According to rev-vdW-DF2//r2SCAN+rVV10, the reaction Si2H6(g) + H* → Si2H5* + H2(g) (exchange with a surface group; the molecule's Si atom gives one of its own H atoms to the leaving group, and takes the surface's) at a surface Si atom on H-covered Si(110) (1.25 nm² cell) (remark: not checked against measurements) has an E_ads before reaction (negative = bound) of -0.24 eV, a reaction energy with both reactants and products at infinite separation of -0.27 eV, an energy change from separated reactants to products still adsorbed on the surface of -0.32 eV and a desorption energy of the gaseous product of 0.05 eV.